According to r2SCAN, the (100) surface of Ca3Fe2O7 (space group Cmc21) has an adsorption energy of whole H2 in r2SCAN of -0.09 eV. According to r2SCAN, the (11-21) surface plane of YMgAl (space group P-62m) has an adsorption energy of whole H2 in r2SCAN of -0.23 eV. At the r2SCAN level, the (010) surface plane of M'-holmium tantalate shows an adsorption energy of whole H2 in r2SCAN of -0.12 eV. At the r2SCAN level, the (130) surface plane of Zr3AlN (space group Cmcm) shows an adsorption energy of whole H2 in r2SCAN of -0.44 eV. According to r2SCAN, the (100) surface plane of Zr3Al (space group Pm-3m) has an adsorption energy of whole H2 in r2SCAN of -0.49 eV. According to r2SCAN, the (01-12) surface plane of BiSc3Te2 (space group R-3m) has an adsorption energy of whole H2 in r2SCAN of -0.24 eV. At the r2SCAN level, the (100) surface plane of ZrMoO5 (space group C2/c) shows an adsorption energy of whole H2 in r2SCAN of -0.19 eV. According to r2SCAN, the (01-12) surface of Ca3TeO6 (space group R-3) has an adsorption energy of whole H2 in r2SCAN of -0.24 eV. According to r2SCAN, the (101) surface plane of orthorhombic barium orthosilicate has an adsorption energy of whole H2 in r2SCAN of -0.11 eV. According to r2SCAN, the (010) surface plane of ZrTa2C2 (space group Immm) has an adsorption energy of whole H2 in r2SCAN of -0.22 eV. At the r2SCAN level, the (110) surface plane of LiZn2AlSe4 (space group I-42m) shows an adsorption energy of whole H2 in r2SCAN of -0.14 eV. At the r2SCAN level, the (20-1) surface plane of Ca3NiSn3 (space group C2/m) shows an adsorption energy of whole H2 in r2SCAN of -0.08 eV. At the r2SCAN level, the (112) surface plane of LaMg6Sn2 (space group P4/mmm) shows an adsorption energy of whole H2 in r2SCAN of -0.17 eV. According to r2SCAN, the (100) surface plane of Zr4BN3 (space group Pm-3m) has an adsorption energy of whole H2 in r2SCAN of -0.19 eV. According to r2SCAN, the (130) surface of LaGeBi (space group Cmcm) has an adsorption energy of whole H2 in r2SCAN of -0.22 eV. At the r2SCAN level, the (001) surface of BaAg2GeS4 (space group I-42m) shows an adsorption energy of whole H2 in r2SCAN of -0.09 eV.